DFT results

Calculations on ordered Cs0.75K0.25HS [R3m] with PBEsol+D3(BJ) (remark: doubtful: it includes the strain energy of another functional's geometry) yield a formation energy of -0.87 eV per atom.
Calculations on CaRh2O6 [P-31m] with DFT-r2SCAN (remark: doubtful; without LO-TO splitting) yield a highest zone-center phonon of 644 cm⁻¹.
Calculations on ThSeF2 [Pmmn] with DFT-PBEsol yield a lowest optical phonon at the zone centre (negative if imaginary) of 72.01 cm⁻¹, a mean electronic relative permittivity of 6.222 and a long-wavelength refractive index (mean over directions) of 2.494.
With DFT-HSE06, we obtain for Nb5Si [Cmmm] a calculated band gap of 0.00 eV.
With DFT (LDA), we obtain for Ge3In2S6 [R3m] (lattice parameters set to Ge3Bi2S6 values) a density of states within about 0.4 eV of the Fermi level of 0.190 states/eV per atom.
Calculations on Mg2HfO4 [C2/m] (-1.5% biaxial strain in the (100) plane) with r2SCAN50 yield a calculated band gap of 8.86 eV.
Calculations on ordered Mg0.6Cd0.4Se [I-4m2] with DFT-HSE06 (remark: without LO-TO splitting) yield a highest zone-center phonon of 321 cm⁻¹.
Calculations on InNbO4 [P2/c] (+3% shear strain between [100] and [010]) with HSE06+BSE yield a binding energy of the lowest direct exciton of 0.564 eV, an energy of the lowest bright exciton of 4.550 eV and a refractive index at 589 nm with excitons of 2.301.
Calculations on Hf2Si [I4/mcm] (+1% uniaxial strain along [110]) with DFT-r2SCAN yield a lowest optical phonon at the zone centre (negative if imaginary) of 107.6 cm⁻¹.
Calculations on TaSe2 [R-3m] (+1% biaxial strain in the (0001) plane) with DFT (LDA) yield a density of states within about 0.2 eV of the Fermi level of 0.592 states/eV per atom and a mean Fermi velocity of 4.581 10⁵ m/s.
With DFT-PBEsol, we obtain for ZnBeMg2Se4 [I-42m] a volume of 22.6 Å³ per atom.
With r2SCAN+rVV10, we obtain for ZrHf2S2Se4 [C2/m] a hole mass (harmonic mean over directions) of 0.296 m_e.